Computed values

Experimentally, Zr5Si3 (P63/mcm) has a density of 5.9 g/cm³. At the r2SCAN level, Zr5Si3 [I4/mcm] shows a ρ_calc of 5.91 g cm⁻³, an energy relative to competing phases of 68 meV per atom, an E_coh of 6.13 eV/atom and a N(E_F) of 0.49 per eV per atom.

According to r2SCAN, UPS [P4/nmm] has a ρ_calc of 8.34 g cm⁻³, an energy relative to competing phases of -77 meV per atom, an E_coh of 5.41 eV/atom and a N(E_F) of 0.46 per eV per atom.

At the r2SCAN+U level, Cr2F5 [P-1] shows a ρ_calc of 3.35 g cm⁻³ and an energy relative to competing phases of 28 meV per atom.

According to PBEsol, NaRh2GeAs [Pnma] has a ρ_calc of 7.17 g cm⁻³ and a N(E_F) of 0.27 per eV per atom.

According to r2SCAN+rVV10, Ba2SbBr [R-3m] has a ρ_calc of 4.76 g cm⁻³ and an E_coh of 3.98 eV/atom.

In the lab, FeSbO4 (rutile, P42/mnm) shows a density of 6 g/cm³ (powder). At the r2SCAN+U level, FeSbO4 [Pnc2] shows a ρ_calc of 6.13 g cm⁻³ and an energy relative to competing phases of 10 meV per atom.

At the r2SCAN level, AcCuS2 [Pnma] shows a ρ_calc of 6.55 g cm⁻³, an energy relative to competing phases of -32 meV per atom and an E_coh of 5.04 eV/atom.

According to r2SCAN+U, SrCa3FeO5 [P2/m] has a ρ_calc of 4.15 g cm⁻³ and an energy relative to competing phases of 95 meV per atom.

At the r2SCAN level, HgCoSe2 [I-42d] shows a ρ_calc of 6.98 g cm⁻³, an energy relative to competing phases of 0 meV per atom and an E_coh of 2.85 eV/atom.

At the r2SCAN level, EuPO4 [I41/amd] shows a ρ_calc of 5.40 g cm⁻³, an energy relative to competing phases of -116 meV per atom and an E_coh of 5.79 eV/atom.

When LiSrAlF6 (P-31c) is measured, the density is 3.45 g/cm³ (trigonal, 300 K). At the PBE level, LiSrAlF6 [P-31c] shows a ρ_calc of 3.28 g cm⁻³, an energy relative to competing phases of -20 meV per atom and an E_coh of 5.09 eV/atom.

According to r2SCAN, TmInO3 [R32] has a ρ_calc of 8.29 g cm⁻³ and an energy relative to competing phases of 54 meV per atom.

At the HSE06 level, Na2PdH2 [I4/mmm] shows a ρ_calc of 3.56 g cm⁻³ and an energy relative to competing phases of -33 meV per atom.

According to r2SCAN, Rb2Cr3S4 [Cm] has a ρ_calc of 3.32 g cm⁻³, an energy relative to competing phases of -5 meV per atom and an E_coh of 3.73 eV/atom.

At the r2SCAN+rVV10 level, Cs2Hg6Te7 [P42nm] shows a ρ_calc of 6.94 g cm⁻³, an energy relative to competing phases of 39 meV per atom and an E_coh of 1.97 eV/atom.

In experiments on MnPtF6 (R-3), the density is 5.64 g/cm³ (LiSbF6 type, powder). At the r2SCAN+U level, MnPtF6 [R-3] shows a ρ_calc of 5.71 g cm⁻³ and an energy relative to competing phases of -39 meV per atom.

At the r2SCAN level, LiMn2Ga2As4 [C2] shows a ρ_calc of 4.74 g cm⁻³, an E_coh of 3.19 eV/atom and a N(E_F) of 0.24 per eV per atom.

According to PBE, Li2MgIr [F-43m] has a ρ_calc of 6.40 g cm⁻³, an energy relative to competing phases of 81 meV per atom, an E_coh of 3.16 eV/atom and a N(E_F) of 0.35 per eV per atom.

According to r2SCAN, NaCa2GdTe4 [I4/mmm] has a ρ_calc of 4.99 g cm⁻³, an energy relative to competing phases of 19 meV per atom and an E_coh of 4.02 eV/atom.

According to r2SCAN, LaAu4Sb2 [R-3m] has a ρ_calc of 11.89 g cm⁻³, an energy relative to competing phases of 100 meV per atom, an E_coh of 3.67 eV/atom and a N(E_F) of 0.28 per eV per atom.

Measurements on As2S3 (P21/c) find a density of 3.5 g/cm³ (orpiment, specific gravity of mineral). Measurements on As2S3 (phase not stated) find a cohesive energy of 3.32 eV per atom (heats of formation). At the r2SCAN+rVV10 level, orpiment (As2S3) [P21/c] shows a ρ_calc of 3.46 g cm⁻³ and an E_coh of 3.24 eV/atom.

At the r2SCAN level, Hf4CoP [Fdd2] shows a ρ_calc of 12.51 g cm⁻³, an energy relative to competing phases of 68 meV per atom, an E_coh of 6.24 eV/atom and a N(E_F) of 0.96 per eV per atom.

At the r2SCAN level, ScZrB4 [P6/mmm] shows a ρ_calc of 4.88 g cm⁻³, an energy relative to competing phases of 8 meV per atom, an E_coh of 6.73 eV/atom and a N(E_F) of 0.23 per eV per atom.

According to r2SCAN, NaEuPO4 [P1] has a ρ_calc of 5.00 g cm⁻³, an energy relative to competing phases of 22 meV per atom and an E_coh of 5.38 eV/atom.